Calculated properties

Crystal & Space group & Method & Hill-averaged shear modulus G$_H$ [GPa] & Hill Young's modulus E$_H$ [GPa] & Elastic stiffness constant C$_{11}$ [GPa] & Elastic stiffness constant C$_{12}$ [GPa] & Elastic stiffness constant C$_{44}$ [GPa] & Voigt-Reuss-Hill Poisson ratio ν$_{VRH}$ \\
\hline
NiNaF$_3$ & Pm$\bar{3}$m & MACE-MPA-0 (machine-learned potential) & 40.19 & 104.5 & 159.7 & 50.40 & 32.65 & 0.299 \\